With LDA, we obtain for MnRu3Pt2Pd2 (Pmmm, #47) (remark: not the ground state; doubtful: it includes the strain energy of another functional's geometry) a formation energy from the elements of 0.0 eV/atom.
With PBE, we obtain for In4N3As (Pmm2, #25) a formation energy from the elements of 0.1 eV/atom.
Calculations on Dy2Fe15Co2 (R-3m, #166) with PBE yield a formation energy from the elements of 0.0 eV/atom.
Calculations on HfSiC2 (P3m1, #156) with MACE-MPA-0 (machine-learned potential) yield a formation energy from the elements of -0.1 eV/atom.
Calculations on Mn3FeP4 (Pm, #6) with SevenNet-l3i5 (machine-learned potential) yield a formation energy from the elements of -0.7 eV/atom.
With LDA, we obtain for Li3VO4 (Pmn21) (remark: doubtful: it includes the strain energy of another functional's geometry) a formation energy from the elements of -2.6 eV/atom.
Calculations on Cd3SeTe2 (P3m1) with AM05 (remark: doubtful: it includes the strain energy of another functional's geometry) yield a formation energy from the elements of -0.4 eV/atom.
Calculations on BaFe2P2I2 (Immm, #71) with PBEsol (remark: doubtful: the cells may differ in a second way, such as a distortion that only some of them made, so their differences needn't come from the stated change) yield a formation energy from the elements of -0.4 eV/atom.